First-principles data

GGA-PBEsol run on (010) Ba2 F1 N2 surface (C2/c, No. 15), 4.1 Å film finished: density of states within about 0.2 eV of the Fermi level = 0.516 states/eV per atom
HISS run on (110) Fe1 Ta5 surface (P4/mmm, No. 123), 4.5 Å film (remark: doubtful) finished: density of states within about 0.2 eV of the Fermi level = 0.650 states/eV per atom
r²SCAN run on (100) Ag13 In2 surface (P-1, No. 2), 9.9 Å film finished: density of states within about 0.2 eV of the Fermi level = 0.273 states/eV per atom
r²SCAN run on C2 N2 Nb1 Zr3 (R-3m, No. 166) finished: density of states within about 0.2 eV of the Fermi level = 0.307 states/eV per atom
r2SCAN+SOC run on Zr3C2 (R-3m), (11-20) surface, 8.3 Å film finished: density of states within about 0.2 eV of the Fermi level = 0.564 states/eV per atom
GGA-PBEsol run on (100) Ga3 La1 Ni1 surface (I-4m2, No. 119), 6.3 Å film (remark: doubtful) finished: density of states within about 0.2 eV of the Fermi level = 0.600 states/eV per atom
GGA-PBEsol run on (010) Cu2 Ni3 Sn2 surface (Cm, No. 8), 5.8 Å film finished: density of states within about 0.2 eV of the Fermi level = 0.618 states/eV per atom
r2SCAN+SOC run on (10-10) Bi1 Ir1 Y1 surface (P-62m, No. 189), 13.1 Å film finished: density of states within about 0.2 eV of the Fermi level = 0.487 states/eV per atom
GGA-PBEsol run on (110) Co2 Ir1 Ti3 surface (P4/mmm, No. 123), 8.3 Å film finished: density of states within about 0.2 eV of the Fermi level = 0.852 states/eV per atom
WC run on Ta4SnC2P (P-6m2) finished: density of states within about 0.2 eV of the Fermi level = 0.389 states/eV per atom
HSE06 run on (100) Hf1 Mo1 N2 surface (Pnma, No. 62), 10.9 Å film finished: density of states within about 0.2 eV of the Fermi level = 0.247 states/eV per atom
vdW-DF run on (110) O1 Ru1 Zr3 surface (Cmcm, No. 63), 12.6 Å film finished: density of states within about 0.2 eV of the Fermi level = 0.779 states/eV per atom
r2SCAN+D4 run on (0001) Al2 Au3 surface (R-3m, No. 166), 10.3 Å film finished: density of states within about 0.2 eV of the Fermi level = 0.260 states/eV per atom
GGA-PBEsol run on (100) Ir3 Ni1 surface (I4/mmm, No. 139), 9.4 Å film finished: density of states within about 0.2 eV of the Fermi level = 1.428 states/eV per atom
GGA-PBEsol run on (110) Al4 Ni1 Rh5 surface (P4/mmm, No. 123), 8.4 Å film finished: density of states within about 0.2 eV of the Fermi level = 0.761 states/eV per atom, spin polarisation near the Fermi level = -15.13 %, largest spin moment on one atom = 0.758 μB
HSE06 run on Ge9C (Cm) finished: density of states within about 0.2 eV of the Fermi level = 0.017 states/eV per atom
AM05 run on (100) Au3 Bi2 Sb1 surface (Cmcm, No. 63), 20.4 Å film finished: density of states within about 0.2 eV of the Fermi level = 0.450 states/eV per atom
vdW-DF-cx run on (010) Cr1 Ir1 Ni1 surface (P2₁/m, No. 11), 6.2 Å film finished: density of states within about 0.2 eV of the Fermi level = 1.234 states/eV per atom
LDA run on Mo1 Nb1 S2 Se2 (Cm, No. 8), two-dimensional (2D) nanosheet, 2 layers finished: density of states within about 0.2 eV of the Fermi level = 0.585 states/eV per atom
EV93 run on (100) Ag5 Sn1 surface (Cmmm, No. 65), 8.4 Å film finished: density of states within about 0.2 eV of the Fermi level = 0.292 states/eV per atom
r²SCAN run on Ir4 Mg1 Sc5 (P4/mmm, No. 123) finished: density of states within about 0.2 eV of the Fermi level = 0.298 states/eV per atom
HSE12s run on Ti2In5, (100) film, about 10 Å thick, with Ga for the outermost In finished: density of states within about 0.2 eV of the Fermi level = 0.421 states/eV per atom, spin polarisation near the Fermi level = -5.86 %, largest spin moment on one atom = 1.395 μB
MS1 run on (100) P1 Sc1 Sr1 surface (P4/nmm, No. 129), 10.4 Å film finished: density of states within about 0.2 eV of the Fermi level = 0.775 states/eV per atom
HSEsol run on (110) Au1 Pd8 Sn2 surface (C2/m, No. 12), 7.8 Å film finished: density of states within about 0.2 eV of the Fermi level = 0.318 states/eV per atom
r2SCAN+SOC run on Sc2SiTe (R-3m), (10-10) surface, 5.7 Å film finished: density of states within about 0.2 eV of the Fermi level = 0.891 states/eV per atom
rev-vdW-DF2 run on Fe2 Ir5 Ni2, (001)-oriented film, about 11 Å thick (on the ordered crystal's own axes), with Ru for the outermost Fe finished: density of states within about 0.2 eV of the Fermi level = 1.310 states/eV per atom, spin polarisation near the Fermi level = 2.01 %, largest spin moment on one atom = 2.273 μB
BLYP run on La3ZnIn2 (P4/mmm), (110) surface, 5.3 Å film (remark: doubtful) finished: density of states within about 0.2 eV of the Fermi level = 1.077 states/eV per atom
GGA-PBEsol run on (110) Ga2 Ir3 Zn1 surface (P4/mmm, No. 123), 6.4 Å film finished: density of states within about 0.2 eV of the Fermi level = 0.637 states/eV per atom
r2SCAN+SOC run on Ir1 Pt1 Sc2 (P4/mmm, No. 123) (remark: doubtful) finished: density of states within about 0.2 eV of the Fermi level = 0.396 states/eV per atom
r²SCAN run on (110) Cr1 Ir2 Zn1 surface (P4/mmm, No. 123), 7.7 Å film finished: density of states within about 0.2 eV of the Fermi level = 0.708 states/eV per atom
SG4 run on (010) Ba2 Pd1 Sr1 surface (Immm, No. 71), 9.1 Å film finished: density of states within about 0.2 eV of the Fermi level = 1.096 states/eV per atom
HSE06 run on Ti2VSi2Ge (Cmmm), (100) surface, 10.6 Å film finished: density of states within about 0.2 eV of the Fermi level = 0.418 states/eV per atom